DFT results

Within vdW-DF3-opt2, CCaCuN (P4/nmm) is found to have a volume of 11.5 Å³/atom.
AlN₂Sc (P2/m) was studied in PBEsol, where its volume equals 9.8 Å³/atom.